{"formula": "Pd5AuSn4", "sg": "Immm", "xc": "DFT-r2SCAN", "bare conduction-electron plasma energy Ep [eV]": 5.46, "smallest principal Drude plasma energy ħω_p [eV]": 4.32, "ħω of the lowest plasmon [eV]": 9.98, "−ε′/ε″ (633 nm)": 0.60, "opaque-surface solar absorptance α_sol [%]": 32, "visible light transmission (VLT) through a 10 nm film [%]": 30}